monoclinic Ir2RhTe3S6 [C2/m, no. 12] by DFT (r2SCAN) (remark: doubtful: the cell and its end members may not have kept one structure) → mixing energy relative to RhTeS2 and IrTeS2 in the R-3m structure -0.122 meV atom⁻¹